Simulation summary

According to WC, TiNbSi2 (Cmmm) has a density of electronic states g(E) within roughly 0.2 eV on either side of the Fermi level of 0.529 states/eV per atom and an average band velocity magnitude at EF of 4.260 10⁵ m/s.
According to GGA-PBEsol, a (001)-oriented surface of marcasite iron ditelluride (#58) (5.8 Å thick film) (remark: doubtful) has a density of electronic states g(E) within roughly 0.2 eV on either side of the Fermi level of 1.248 states/eV per atom.
At the GGA-PBEsol level, a (100)-oriented surface of WIrO₄ (#65) (13.1 Å thick film) shows a density of electronic states g(E) within roughly 0.2 eV on either side of the Fermi level of 0.493 states/eV per atom.
According to r²SCAN, a (101̄1)-oriented surface of Ga₃Ge₂ (#166) (10.5 Å thick film) has a density of electronic states g(E) within roughly 0.2 eV on either side of the Fermi level of 0.371 states/eV per atom.
At the LDA level, a (112̄0)-oriented surface of MoRu (#187) (9.6 Å thick film) shows a density of electronic states g(E) within roughly 0.2 eV on either side of the Fermi level of 1.023 states/eV per atom.
At the GGA-PBE level, a (101̄0)-oriented surface of NiAs-type titanium(II) sulfide (11.3 Å thick film) shows a density of electronic states g(E) within roughly 0.2 eV on either side of the Fermi level of 0.880 states/eV per atom.
According to GGA-PBE, a (101)-oriented surface of SrCo₂As₂ (#139) (11.3 Å thick film) has a density of electronic states g(E) within roughly 0.2 eV on either side of the Fermi level of 0.740 states/eV per atom and a maximum atom-resolved spin moment of 0.004 μ_B.
At the GGA-PBEsol level, brezinaite (Cr₃S₄) (#12) shows a density of electronic states g(E) within roughly 0.2 eV on either side of the Fermi level of 0.396 states/eV per atom, a spin polarization near the Fermi level of 12.48 % and a maximum atom-resolved spin moment of 3.095 μ_B. Experimentally, it has an ordered moment of 2.3 μB (monoclinic, for Cr, neutron diffraction).